Task: estimate the RPBE on r²SCAN geometries result for V at an W site in a-W$_4$N (sample mean, one value per site) (remark: not checked against measurements; a learned potential made the glass; sites were chosen for an easy hop of the host's atom).
Answer: barrier to hop into a neighbouring W vacancy 0.62 eV